SnCr₄Se₈ (F-43m); r2SCAN meta-GGA; energy of formation -0.7 eV/atom